{"compound": "transformation of surface-bound Mo(NH2)(OH) into surface-bound Mo(H2O)(NH) on the Mo/N-terminated (001) facet of β-phase Mo2N", "method": "optB88-vdW//rev-vdW-DF2", "remark": "this method puts whole depositions too far uphill; the program warned about an electronic state", "surface reaction energy ΔE, each adsorbate in its own cell [eV]": 1.60}